r2SCAN meta-GGA predicts that In2Al3O8 (C2/m) has a mean distance from In to its 4 nearest neighbours of 2.144 Å.

mBJ predicts that tungsten substituting for tantalum (WTa) in Li2TaBiO6 (R3) (1 in 4) has a calculated widest gap near the Fermi level of 2.003 eV and a calculated gap between filled and empty levels of 0.000 eV.

r2SCAN meta-GGA predicts that a neutral gallium-site vacancy (VGa) in Ti2Rh2Ni2GaAl (P-4m2) (32-atom cell) has a mean outward shift of the defect site's first shell of neighbours of -0.019 Å and a largest shift of a host atom of 0.050 Å.

HSE06+D3 gives a 2D sheet of Pt2S3Se (P21/m) (1 layer) an ionization energy of 6.63 eV.

r2SCAN meta-GGA gives the (110) surface of Ti4MnCo5 (P4/mmm) (8.3 Å film) (remark: doubtful) a net magnetic moment of 0.61 μB/atom.

r2SCAN meta-GGA predicts that Ge substituting for Zn (site 1 of 2) in Zn3Ta2O8 (C2/c) (1 in 6) has a substitution energy of 2.24 eV.

vdW-DF2 gives K2NaCuF6 (Fm-3m) (remark: not the ground state) a volume of 14.7 Å³/atom.

GGA-PBEsol gives indium substituting for germanium (InGe) (site 1 of 4) in Ni6PtGe4 (P3m1) (1 in 12) a substitution energy of 0.28 eV.

r2SCAN meta-GGA predicts that V2Pt3 (I4/mmm) has a lattice constant a of 2.711 Å, a lattice constant c of 19.40 Å, a density of 16.00 g/cm³, a mean distance to the nearest neighbour of 2.657 Å and a shortest distance between two atoms of 2.643 Å.

HSE06 hybrid DFT predicts that the (110) surface of SrY3In2 (Pmc21) (4.7 Å film) has a calculated band gap of 0.00 eV.

MS1 gives a neutral magnesium-on-cobalt antisite (MgCo) in Mg2CoH5 (P4/nmm) (32-atom cell, from the pure elements) a formation energy of 4.14 eV.

MS-PBEl gives a (110) slab of Mn2AlSi (P4/mmm) (8.1 Å film) a density of states within about 0.2 eV of the Fermi level of 0.547 states/eV per atom, a spin polarisation near the Fermi level of -9.07 % and a largest spin moment on one atom of 2.589 μB.

HSE06 hybrid DFT gives Y2BiPS2 (P-4m2) (remark: doubtful) a density of states within about 0.4 eV of the Fermi level of 0.029 states/eV per atom and an energy of mixing from YBiS and YPS in the P4/nmm structure of -38.74 meV/atom.

r2SCAN+rVV10 predicts that the (100) surface of Ba2CoB2O6 (C2/m) (12.5 Å film) (remark: not the ground state; doubtful: it includes the strain energy of another functional's geometry) has a surface energy of 0.93 J/m2.

PET-MAD-S 1.6 (machine-learned potential) predicts that a (100) slab of Zr2RuGe2 (P4/mbm) (16.1 Å film) has a surface energy of 2.09 J/m2.

GGA-PBEsol gives a (100) slab of orthorhombic BiF3 (9.8 Å film) an ionization energy of 7.47 eV.

PET-OMat-S (machine-learned potential) predicts that V6NiPt3 (Amm2) has a formation energy of -0.37 eV/atom.

r2SCAN meta-GGA gives a (11-20) slab of Au3In4Bi3 (P3m1) (4.4 Å film) a work function of 4.10 eV.

GGA-PBEsol predicts that Ag2Cu3Al (P2/m) (remark: without LO-TO splitting) has a highest zone-center phonon frequency of 311 cm-1.

PET-MAD-S 1.6 (machine-learned potential) predicts that Zr6PdTe2 (P-62m) has a lowest optical phonon at the zone centre (negative if imaginary) of 91.73 cm⁻¹.

r2SCAN meta-GGA predicts that titanium substituting for zirconium (TiZr) in Zr2Co (I4/mcm) (1 in 16) has a substitution energy of 0.14 eV.

rev-vdW-DF2 predicts that a (11-20) slab of Mg6Pd2Zn (P-3m1) (6.9 Å film) (remark: doubtful: it includes the strain energy of another functional's geometry) has a surface energy of 0.88 J/m2.

HSE06 hybrid DFT predicts that the (0001) surface of Ni3In (P63/mmc) (10.4 Å film) has a net magnetic moment of 0.50 μB/atom.

GGA-PBEsol predicts that the (010) surface of Ru2AgCu3 (Amm2) (5.0 Å film) has a work function of 4.70 eV.